With HSE06 hybrid DFT, we obtain for Ru substituting for Ga (Ru$_{\mathrm{Ga}}$) in gallium(III) nitride (charge -1, spin 2, about Cs symmetry, nucleus: Ru with 4 N at 2.13 to 2.16 Å, part of the defect and with the most spin) (remark: the ground state is unsure) a ∫(ρ↑ − ρ↓) dV over the atom's Voronoi cell of 3.052 electrons, a site-projected net spin of s character (PAW sphere) of 0.011 electrons, an integrated p spin density inside the atomic PAW sphere of 0.062 electrons, a d contribution to the site's PAW-sphere spin magnetisation of 2.642 electrons and a f-electron spin density integrated over the atomic PAW sphere of 0.001 electrons. Calculations on the reaction PH3(g) + CH3* → PH2* + CH4(g) (exchange with a surface group; the molecule's H atom bonds to the surface group's C atom, and the rest of the molecule stays on the surface) at a surface In atom on otherwise adsorbate-free InAs(110) surface (co-adsorbed H on an adjacent As, slab supercell with 1.57 nm² surface area per side) with HSE06-D3(BJ)//r2SCAN+rVV10 (remark: not checked against measurements) yield an E$_{ads}$ of the unreacted molecule (negative = bound) of -0.90 eV, an energy of the separated products relative to the separated reactants of -0.99 eV, a reaction energy from separated reactants to adsorbed products, before desorption of -1.27 eV and a product desorption energy of 0.28 eV. With HSE06 hybrid DFT, we obtain for an N vacancy near the interface of SiO2 on the polar faces of GaN (5.9 Å into the GaN from interface 2, the N face, (000-1), of GaN against SiO2, at a site bonded to 4 Ga) (remark: one site in one model) a closest Ga–Ga distance across the vacancy at charge +1 of 3.12 Å. With PBEsol ΔSCF on r2SCAN+rVV10 geometries, we obtain for a C atom (in C4H9Cl2HfO; bonded to 3 H and C; one of 3 alike) of the adsorbed product of the step O-HfCl3* + tBuOH → O-HfCl2(OtBu)* + HCl (earlier: HfCl4 binds at O-H and loses Cl as HCl) on silanol-terminated SiO$_2$ (α-cristobalite, (101) face) with 4.9 single ≡Si–OH sites per nm² (θ = 0.61 nm⁻²) (remark: not checked against measurements; the product may have lower forms) a core-level C 1s binding-energy shift (relative to C bonded to 3 H and C in gaseous tBuOH) of -0.41 eV.